{"compound": "CdPtAl₅", "space_group": "P4/mmm", "method": "MACE-MPA-0 (machine-learned potential)", "wavenumber of the lowest-lying optical phonon at the Brillouin zone centre (negative if imaginary) [1/cm]": 61.23}
{"compound": "Rb₂LiAlF₆", "space_group": "P3̄m1", "method": "PBEsol", "wavenumber of the lowest-lying optical phonon at the Brillouin zone centre (negative if imaginary) [1/cm]": 33.06}
{"compound": "CdRh₂Zn", "space_group": "Fm3̄m", "method": "r2SCAN", "wavenumber of the lowest-lying optical phonon at the Brillouin zone centre (negative if imaginary) [1/cm]": 149.7}
{"compound": "Pb₂CdSnTe₄", "space_group": "R3̄m", "method": "r2SCAN", "wavenumber of the lowest-lying optical phonon at the Brillouin zone centre (negative if imaginary) [1/cm]": 22.16}